Computed values

Q: What does r2SCAN give for monoclinic Eu1 F1 Mo1 O4 (space group P2_1/c, no. 14) (evaluated at temperature T = 300 K)?
A: The lattice thermal conductivity (a) is 2.3 W/(m K), the lattice thermal conductivity (b) is 1.9 W/(m K) and the lattice thermal conductivity (c) is 2.6 W/(m K).

Q: What does r2SCAN+U give for tetragonal Bi1 Ni1 O6 Ta1 (space group P4_2nm, no. 102) (evaluated at temperature T = 600 K)?
A: The lattice thermal conductivity (a) is 4.1 W/(m K), the lattice thermal conductivity (b) is 4.1 W/(m K) and the lattice thermal conductivity (c) is 3.7 W/(m K).

Task: estimate the r2SCAN result for orthorhombic Ca2 N1 Nb1 O3 (space group Cmc2_1, no. 36) (evaluated at temperature T = 300 K).
Answer: lattice thermal conductivity (a) 6.9 W/(m K), lattice thermal conductivity (b) 7.5 W/(m K) and lattice thermal conductivity (c) 8.8 W/(m K)

Q: What does r2SCAN give for rhombohedral Al4C3 (space group R-3m, no. 166) (evaluated at temperature T = 600 K)?
A: The lattice thermal conductivity (a) is 13 W/(m K), the lattice thermal conductivity (b) is 13 W/(m K) and the lattice thermal conductivity (c) is 12 W/(m K).

Task: estimate the r2SCAN result for layered α-LiAlO2 (evaluated at temperature T = 600 K).
Answer: lattice thermal conductivity 11 W/(m K), isotopically pure lattice thermal conductivity 11 W/(m K), lattice thermal conductivity in 100 nm grains 9.4 W/(m K), lattice thermal diffusivity 2.3 mm²/s, isochoric heat capacity 4.65 MJ/(m³ K) and heat capacity weighted anharmonic linewidth percent of frequency 3.9

Task: estimate the r2SCAN+U result for orthorhombic O7 P2 V1 (space group Fdd2, no. 43) (evaluated at temperature T = 600 K).
Answer: lattice thermal conductivity 1.8 W/(m K), isotopically pure lattice thermal conductivity 1.8 W/(m K), lattice thermal conductivity in 100 nm grains 1.7 W/(m K), lattice thermal diffusivity 0.68 mm²/s, isochoric heat capacity 2.72 MJ/(m³ K) and heat capacity weighted anharmonic linewidth percent of frequency 5.4

Q: What does r2SCAN give for orthorhombic Ge1 Mg6 Sn2 (space group Immm, no. 71) (evaluated at temperature T = 600 K)?
A: The lattice thermal conductivity is 2.7 W/(m K), the isotopically pure lattice thermal conductivity is 2.7 W/(m K), the lattice thermal conductivity in 100 nm grains is 2.1 W/(m K), the lattice thermal diffusivity is 1.6 mm²/s, the isochoric heat capacity is 1.68 MJ/(m³ K) and the heat capacity weighted anharmonic linewidth percent of frequency is 3.1.

Task: estimate the r2SCAN result for monoclinic Ag1 Ge1 O5 Sb1 (space group C2/c, no. 15) (evaluated at temperature T = 300 K).
Answer: lattice thermal conductivity 2.9 W/(m K), isotopically pure lattice thermal conductivity 2.9 W/(m K), lattice thermal conductivity in 100 nm grains 2.4 W/(m K), lattice thermal diffusivity 1.2 mm²/s, isochoric heat capacity 2.46 MJ/(m³ K) and heat capacity weighted anharmonic linewidth percent of frequency 3.3

Q: What does r2SCAN+U give for triclinic Br2 Ni5 O12 Se4 (space group P-1, no. 2) (evaluated at temperature T = 600 K)?
A: The lattice thermal conductivity (a) is 1.8 W/(m K), the lattice thermal conductivity (b) is 1.3 W/(m K) and the lattice thermal conductivity (c) is 0.95 W/(m K).

Q: What does r2SCAN give for triclinic B2 Ga1 Li3 O6 (space group P-1, no. 2) (evaluated at temperature T = 300 K)?
A: The lattice thermal conductivity (a) is 7.0 W/(m K), the lattice thermal conductivity (b) is 3.7 W/(m K) and the lattice thermal conductivity (c) is 4.1 W/(m K).

Task: estimate the r2SCAN result for rhombohedral B2 Ca1 Ir1 O6 (space group R-3, no. 148) (evaluated at temperature T = 600 K).
Answer: lattice thermal conductivity (a) 7.1 W/(m K), lattice thermal conductivity (b) 7.1 W/(m K) and lattice thermal conductivity (c) 3.0 W/(m K)

Task: estimate the r2SCAN+U result for orthorhombic F1 Fe1 O1 (space group Pmn2_1, no. 31) (evaluated at temperature T = 600 K).
Answer: lattice thermal conductivity (a) 4.8 W/(m K), lattice thermal conductivity (b) 2.9 W/(m K) and lattice thermal conductivity (c) 3.5 W/(m K)

Q: What does r2SCAN give for KAgNpS3 (space group Cmcm) (at 300 K)?
A: The lattice thermal conductivity (a) is 2.7 W/(m K), the lattice thermal conductivity (b) is 0.56 W/(m K) and the lattice thermal conductivity (c) is 2.3 W/(m K).

Task: estimate the r2SCAN result for triclinic Cu3 Nb2 O8 (space group P-1, no. 2) (evaluated at temperature T = 600 K).
Answer: lattice thermal conductivity (a) 4.4 W/(m K), lattice thermal conductivity (b) 4.3 W/(m K) and lattice thermal conductivity (c) 3.0 W/(m K)

Q: What does r2SCAN+U give for rhombohedral Co1 F6 Pt1 (space group R-3, no. 148) (evaluated at temperature T = 300 K)?
A: The lattice thermal conductivity is 9.3 W/(m K), the isotopically pure lattice thermal conductivity is 9.3 W/(m K), the lattice thermal conductivity in 100 nm grains is 6.4 W/(m K), the lattice thermal diffusivity is 3.4 mm²/s, the isochoric heat capacity is 2.75 MJ/(m³ K) and the heat capacity weighted anharmonic linewidth percent of frequency is 2.4.

Task: estimate the r2SCAN result for orthorhombic Al1 O5 Ti1 Y1 (space group Pbam, no. 55) (evaluated at temperature T = 600 K).
Answer: lattice thermal conductivity 4.0 W/(m K), isotopically pure lattice thermal conductivity 4.0 W/(m K), lattice thermal conductivity in 100 nm grains 3.4 W/(m K), lattice thermal diffusivity 1.1 mm²/s, isochoric heat capacity 3.45 MJ/(m³ K) and heat capacity weighted anharmonic linewidth percent of frequency 3.6